formula & symmetry & system & method & remark & result \\
\hline
monoclinic LiAg$_{2}$Ga$_{3}$O$_{6}$ (lithium silver gallium oxide) & C2/m & - & r2SCAN+D4 & - & formation energy per atom -1.63 eV/atom \\
rhombohedral Cd$_{4}$Mg$_{3}$Se$_{2}$Te$_{5}$ & R3m & using the Hg$_{4}$Mg$_{3}$Se$_{2}$Te$_{5}$ cell parameters & PET-MAD-S 1.6+D3(BJ) (machine-learned potential) & without LO-TO splitting & ω$_{max}$(Γ) 306 cm⁻¹ \\
Sc3In2GaN6 & P2/m & - & GGA-PBEsol & doubtful & static relative permittivity 66.4 \\
tetragonal Ru$_{4}$RhAl$_{5}$ intermetallic & P4/mmm & - & HSE & doubtful: it includes the strain energy of another functional's geometry & formation energy per atom -0.95 eV/atom \\
hexagonal NbPtCu intermetallic & P$\bar{6}$m2 & - & PET-OMAD-S (machine-learned potential) & - & V/N 14.6 Å^3/atom \\
HgZn3Te3S & Cm & - & PET-OMAD-S (machine-learned potential) & - & arithmetic mean of the Voigt and Reuss shear moduli 20.48 GPa; VRH Young's modulus 54.07 GPa; ω$_{max}$(Γ) of the simulation cell 265.2 cm⁻¹; mixing energy relative to HgZn$_{3}$S$_{4}$ and HgZn$_{3}$Te$_{4}$ in the Cm structure 36.48 meV atom⁻¹; isotropic Poisson ratio (VRH) 0.320; longitudinal sound velocity v$_{l}$ (polycrystalline) 3.532 km/s \\
cubic MgScIrNi intermetallic & F$\bar{4}$3m & - & vdW-DF-cx & - & calculated energy band gap 0.00 eV \\
VPbO2 & R-3m & +3% uniaxial strain along [1-100], other dimensions held & GGA-PBEsol & - & density of states within about 0.2 eV of the Fermi energy 0.942 states/eV per atom; mean carrier speed at the Fermi energy 2.192 10⁵ m/s; spin polarization P close to the Fermi level 90.26 %; largest on-site spin moment 1.496 μ_B; uniaxial stress σ (positive in tension) 4.086 GPa \\
orthorhombic Sr$_{2}$CdSb$_{2}$ (strontium cadmium antimonide) & Cmc2$_{1}$ & +1% strain along the [001] axis, no transverse cell relaxation & HSE & without LO-TO splitting & ω$_{max}$(Γ) 149 cm⁻¹ \\
rhombohedral SrCd$_{3}$In$_{6}$O$_{12}$Te & R3m & - & r²SCAN & doubtful & average ε$_{∞}$ 3.983; orientationally averaged refractive index in the long-wavelength limit 1.996 \\
orthorhombic LiAgS (lithium silver sulfide) & Pmn2$_{1}$ & - & r2SCAN+D3(BJ) & - & V/N 17.3 Å^3/atom \\
monoclinic AgHgPTe$_{4}$ & Pc & - & DD-RSH-CAM & - & calculated minimum direct band gap 1.050 eV \\